compound  space group  method  remark  ΔH_mix from the P63/mmc end members Zn and Ag [meV atom⁻¹]
Ag5Zn3  Amm2  WC  doubtful: it includes the strain energy of another functional's geometry  -50.11
Zn3Ag  Imm2  PBE+D3(BJ)  doubtful: it includes the strain energy of another functional's geometry  -44.59
Ag3Zn  P6_3/mmc  r2SCAN meta-GGA  doubtful: the cell and its end members may not have kept one structure  -10.38